Compound  System  Theory  Remark  Result
slab of Ge(110) whose top-layer atoms are each capped with one F  etch step (*Ge)(*GeF)GeF2 + HCl(g) → (*Ge)GeClF2 + *GeHF (HCl breaking the Ge-Ge chain bond; once the site has reacted with 1 F2), cell area 1.36 nm²  rev-vdW-DF2//r2SCAN+rVV10  r2SCAN+rVV10 missed its lab check on barriers  activation barrier (from the adsorbed state) 0.94 eV; transition-state energy (relative to the separated reactants) 0.59 eV; reverse barrier 0.82 eV
α-cristobalite SiO$_2$(101) at a hydroxyl coverage of 4.9 nm⁻² (one OH per silanol Si)  reaction O-H* + B(OMe)3 → O-B(OMe)2* + MeOH (first ligand exchange), cell area 1.63 nm²  r2SCAN+rVV10  this method missed its lab check on barriers  activation barrier (from the adsorbed state) 1.09 eV; transition-state energy (relative to the separated reactants) 0.14 eV; reverse barrier (from the adsorbed products) 0.94 eV; overall barrier (largest rise from any state to a later one, desorption included) 1.09 eV
β-Si$_3$N$_4$(0001) terminated with 6.0 NH$_2$ and 6.0 NH groups per nm²  reaction N-H* + Fe(iPr-amd)2 → N-Fe(iPr-amd)* + HiPr-amd (first ligand exchange; iPr-amd = N,N'-diisopropylacetamidinato), 1.50 nm² supercell  RPBE//r2SCAN+rVV10  r2SCAN+rVV10 missed its lab check on barriers  activation barrier (from the adsorbed state) 2.09 eV; transition-state energy (relative to the separated reactants) 2.65 eV; reverse barrier (largest rise from a minimum to a saddle) 0.35 eV; overall barrier (largest rise from any state to a later one, desorption included) 2.65 eV
hydrogen-terminated Si(001)-2×1 surface  reaction Si(SiH3)4(g) + H* → Si(SiH3)3* + SiH4(g) (exchange with a surface group; the two bonds swap partners) at a surface Si atom, cell area 2.36 nm²  r2SCAN+rVV10  not checked against measurements  activation barrier (from the adsorbed state) 2.65 eV; transition-state energy (relative to the separated reactants) 2.12 eV; reverse barrier (from the adsorbed products) 2.68 eV; overall barrier (largest rise from any state to a later one, desorption included) 2.65 eV
hydroxylated Al$_2$O$_3$(0001) of the α phase, with 15.3 bridging OH groups per nm²  reaction O-H* + SiI4 → O-SiI3* + HI (first ligand exchange), cell area 1.37 nm²  HSE06-D3(BJ)//r2SCAN+rVV10  r2SCAN+rVV10 missed its lab check on barriers  activation barrier (from the adsorbed state) 1.23 eV; transition-state energy (relative to the separated reactants) 0.32 eV; reverse barrier (from an intermediate) 1.59 eV; overall barrier (largest rise from any state to a later one, desorption included) 1.23 eV
fluorinated wurtzite ZnO(10-10), with 11.9 F per nm²  ligand transfer F* + SiFCl3 → Cl* + SiF2Cl2, which hands Cl to a top Zn atom (originally bonded to 4 F and 1 O), 1.34 nm² cell  RPBE//r2SCAN+rVV10  r2SCAN+rVV10 missed its lab check on barriers; the surface is metastable, as it has a lower form  activation barrier (from the adsorbed state) 0.78 eV; transition-state energy (relative to the separated reactants) 1.12 eV; reverse barrier (from the adsorbed products) 1.59 eV; overall barrier (largest rise from any state to a later one, desorption included) 1.12 eV